Computed values

formula & case & theory & remark & total intrinsic atomic orbital charge on the outer waters [e] \\
\hline
aqueous [Sn(C5H7O2)(OH)3(H2O)] & octahedral, singlet, ligand bound by 2 carbonyl O; ligand, in any protonation state: acetylacetonate & ωB97M-V/SMD//B3LYP-D4 with 12 explicit outer waters & - & -0.04 \\
aqueous [TiCl(OH)4(H2O)]⁻ & octahedral, singlet & ωB97M-V/SMD//B3LYP-D4 with 12 explicit outer waters & - & -0.23 \\
[P(OH)₄]+ (solvent: water) & tetrahedral geometry, singlet state & ωB97M-V/SMD//B3LYP-D4 with 12 explicit outer waters & a structure keeps a stray imaginary mode; a species often fell apart among outer waters & 0.69 \\
aqueous [Fe(NO3)(OH)(H2O)4]⁺ & octahedral, sextet, ligand bound by 1 O; ligand, in any protonation state: nitrate & ωB97M-V/SMD//B3LYP-D4 with 12 explicit outer waters & - & 0.45 \\
aqueous [Ga(SO3)(H2O)5]⁺ & octahedral, singlet, ligand bound by 1 O; ligand, in any protonation state: sulfite & ωB97M-V/SMD//B3LYP-D4 with 12 explicit outer waters & - & 0.43 \\
Al(C₂H₃O₂)(H₂O)₅²⁺ (aq) & octahedral, singlet, ligand bound by 1 carboxyl O; ligand, in any protonation state: acetate & ωB97M-V/SMD//B3LYP-D4 with 12 explicit outer waters & - & 0.75 \\
[Cu(C₂H₄NO₂)(OH)(H₂O)₂](aq) & square pyramidal, doublet, ligand bound by 1 amine N and 1 carboxyl O; ligand, in any protonation state: glycinate & ωB97M-V/SMD//B3LYP-D4 with 12 explicit outer waters & - & -0.12 \\
[Ru(C₄H₅NO₄)(H₂O)₃]+ (solvent: water) & octahedral, doublet, ligand bound by 1 amine N and 2 carboxyl O; ligand, in any protonation state: L-aspartate & ωB97M-V/SMD//B3LYP-D4 with 12 explicit outer waters & - & 0.36 \\
[SbCl(OH)₅]- (solvent: water) & six-coordinate octahedral, total spin 0 & ωB97M-V/SMD//B3LYP-D4 with 12 explicit outer waters & - & -0.28 \\
[Au(C₅H₇O₂)(H₂O)](aq) & linear, singlet, ligand bound by 1 C; ligand, in any protonation state: acetylacetonate & ωB97M-V/SMD//B3LYP-D4 with 12 explicit outer waters & - & -0.05 \\
[Ba(C₄H₄O₆)(H₂O)₇](aq) & bicapped square antiprismatic, singlet, ligand bound by 2 alcohol OH and 1 carboxyl O, protonated at coordinated alcohol O ×2; ligand, in any protonation state: L-tartrate & ωB97M-V/SMD//B3LYP-D4 with 12 explicit outer waters & - & 0.04 \\
[Co(S₂O₃)(H₂O)₅](aq) & octahedral, quartet, ligand bound by 1 S; ligand, in any protonation state: thiosulfate & ωB97M-V/SMD//B3LYP-D4 with 12 explicit outer waters & - & 0.23 \\
aqueous [AlF3(H2O)3] & octahedral, singlet & ωB97M-V/SMD//B3LYP-D4 with 12 explicit outer waters & - & 0.23 \\
[TeOF₄(OH)]- (solvent: water) & six-coordinate octahedral, total spin 0 & ωB97M-V/SMD//B3LYP-D4 with 12 explicit outer waters & - & -0.10 \\
aqueous [VO2(C2O4)(H2O)]⁻ & trigonal bipyramidal, singlet, ligand bound by 2 carboxyl O; ligand, in any protonation state: oxalate & ωB97M-V/SMD//B3LYP-D4 with 12 explicit outer waters & - & -0.12 \\
[SnCl₅(H₂O)]- (solvent: water) & six-coordinate octahedral, total spin 0 & ωB97M-V/SMD//B3LYP-D4 with 12 explicit outer waters & - & 0.05 \\